DFT results

## Rb2MoF8 (Pnma)
r2SCAN+rVV10 results
strongest Raman line above 50 cm⁻¹: 632 cm⁻¹
scattering efficiency of the strongest Raman line above 50 cm⁻¹: 97.1 10⁻⁹ per cm and steradian
scattering efficiency of all the Raman lines above 50 cm⁻¹, longitudinal ones aside: 219.3 10⁻⁹ per cm and steradian
share of the strongest Raman line in the spectrum's area: 44 %
highest vibration at Γ, without the longitudinal shift: 635 cm⁻¹